Zr3Si (100)/MoN (10-10) interface by r2SCAN+rVV10 -> work per unit area to separate the interface into two free surfaces 3.96 J/m2, shortest film–substrate distance 2.12 Å, work function of Zr3Si minus that of MoN -0.91 eV
NaBr (110)/GdAlO3 (100) interface by r2SCAN+rVV10 -> work per unit area to separate the interface into two free surfaces 0.64 J/m2, shortest film–substrate distance 2.36 Å, interface dipole potential step ΔV -0.13 eV
CoSi (110)/TiS3 (001) interface by r2SCAN+rVV10 (remark: this method failed a lab check: work of separation) -> work per unit area to separate the interface into two free surfaces 1.00 J/m2
Pt (111)/hexagonal CdS (0001)A interface by r2SCAN+rVV10 (remark: this method failed a lab check: work of separation) -> work per unit area to separate the interface into two free surfaces 2.01 J/m2
CaO2 (001)/HgCdTe2 (001) [zincblende (100)] interface by r2SCAN+rVV10 -> work per unit area to separate the interface into two free surfaces 0.33 J/m2, shortest film–substrate distance 2.72 Å, interface dipole potential step ΔV -0.01 eV
SnO (001)/InN (11-20) interface by r2SCAN+rVV10 -> work per unit area to separate the interface into two free surfaces 0.63 J/m2, shortest film–substrate distance 2.19 Å, interface dipole potential step ΔV -0.47 eV
CoSi2 (111)/Zr5Si3 (10-10) interface by r2SCAN+rVV10 -> work per unit area to separate the interface into two free surfaces 3.81 J/m2, shortest film–substrate distance 2.54 Å, work function of CoSi2 minus that of Zr5Si3 1.60 eV
I4/mmm TiGa3(001) on Fm-3m ScSe(100) by r2SCAN+rVV10 -> work per unit area to separate the interface into two free surfaces 2.22 J/m2, shortest film–substrate distance 2.54 Å, work function of TiGa3 minus that of ScSe 1.18 eV